Calculated properties

[HSE06] Ba2Ti6O11N2 [#8]: electronic permittivity = 5.22, refractive index = 2.29, birefringence = 0.295, reflectance below the gap = 0.153, electronic polarisability = 37.7 Å³ per formula unit
[r²SCAN] MgCd2S3 [#44]: electronic permittivity = 4.79, ionic permittivity = 3.17, refractive index = 2.19, birefringence = 0.010, reflectance below the gap = 0.139, electronic polarisability = 19.5 Å³ per formula unit